Sc6Si2PSe3 (space group C2/m, no. 12) by r²SCAN → interband ε2 averaged over 800–2500 nm 9.4
niobium carbide Nb2C (space group Pbcn, no. 60) by r²SCAN → interband ε2 averaged over 800–2500 nm 42